DFT results

We ran r2SCAN on Mn segregated at the Σ7 (321)[-111] symmetric tilt grain boundary in fcc Cu (one impurity atom per 0.96 nm²) (remark: this method missed its lab check) and found that its ΔE_seg for the most stable segregation site, bulk Cu substitutional reference (negative = attractive) is -0.36 eV.